We ran optB88-vdW//rev-vdW-DF2 on dissociation of adsorbed AlHBr into adsorbed AlH and an adsorbed Br atom on Al-terminated γ-TiAl(110) (remark: the same calculation in rev-vdW-DF2 missed its lab check) and found that its activation energy from the adsorbed reactant is 0.19 eV.

We ran ωB97M-V/SMD//B3LYP-D4 on the first intermediate in the aqueous cleavage of the Ge-H bond of Ge(GeH3)F2-H (a cluster model of germanium) by HF2⁻ (3 further explicit waters, etchant at 1 mol/L, associative path; at this point: adduct) and found that its Ge(central)–H(leaving) Wiberg index is 0.91, its intrinsic atomic orbital (IAO) charge on the Ge center is 1.14 e and its leaving H atom charge (IAO) is -0.11 e.

We ran rev-vdW-DF2 on r2SCAN+rVV10 geometries on one HCl molecule in a-Si:H with 10 at.% H (H12Si108 model) (at one cell's bottleneck, in a ring of 16 Si atoms, centred 1.29 Å from the nearest atom of the undisturbed glass, closest contact H to H 1.34 Å) (remark: not checked against measurements; a learned potential made the glass; for the intact gas, which may also react with the glass) and found that its permeation barrier (highest point on the lowest-barrier path through the glass, relative to the free gas) is 1.76 eV and its activation energy for diffusion, from the most stable site to the top of the easiest path through the glass is 1.76 eV.

We ran rev-vdW-DF2//PBE0-D3(BJ) on the gas-phase reaction Ti(CH3)2Cp2 → Ti(CH3)2Cp + Cp (remark: not checked against measurements) and found that its ΔH_298K of reaction is 339.4 kJ mol⁻¹.

We ran HSE06 on r2SCAN geometries on an O atom (bonded to 3 In; 2.93 Å from the defect) at an O vacancy holding one H (charge -1; as H on metal; the missing O was bonded to 3 In and 1 Zn; nearest metals In at 2.0 Å, In at 2.1 Å, Zn at 2.3 Å, In at 2.5 Å and Zn at 3.3 Å) in amorphous In-Ga-Zn oxide (In:Ga:Zn = 2:1:1) (remark: such values missed their lab check; a learned potential made the glass; it may ionize in a larger cell; metals trap two of the electrons, and in HSE06 such forms are almost never as stable as charge +1; includes a lasting rearrangement of the glass) and found that its C_Q(¹⁷O) is 4.89 MHz.

When intralayer Ti interstitial in free-standing monolayer 2H-MoS2 is calculated with r2SCAN+rVV10 (remark: the same atoms are lower as another defect; not checked against measurements), the binding energy of the free neutral atom to the sheet (positive if bound) is 1.49 eV.

When an As-on-N substitution in GaN (charge +1, spin 1/2, about C1 symmetry) is calculated with HSE06 hybrid DFT, the N↑ − N↓ summed over all As atoms is 0.40 electrons, the N↑ − N↓ summed over all Ga atoms is 0.11 electrons and the N↑ − N↓ summed over all N atoms is 0.49 electrons.

When ZrO2 in the tetragonal P42/nmc structure with La replacing 6.25% of the cations, charge-balanced by vacancies on 1.56% of the O sites (clamped to the polar phase's (001) plane at 0% biaxial strain, in its own lowest orientation, one quasi-random Zr30La2O63 cell) is calculated with DFT-LDA (remark: the same calculation in r2SCAN+rVV10 missed its lab check; functionals disagree widely), the direction-averaged clamped-strain static permittivity is 46.4, the out-of-plane static permittivity at fixed strain, fourfold axis in plane is 59.7, the smallest principal component of the clamped static dielectric tensor is 21.8, the intermediate principal low-frequency dielectric constant at constant strain, ionic plus electronic is 54.1 and the largest principal static ε_r at constant strain is 63.1.